Crystal & Symmetry & Functional & ε$_1$ at 633 nm & ε″(633 nm) \\
\hline
AuBi$_6$Zr$_{10}$ & P$\bar{3}$1m & r2SCAN & 1.9 & 18 \\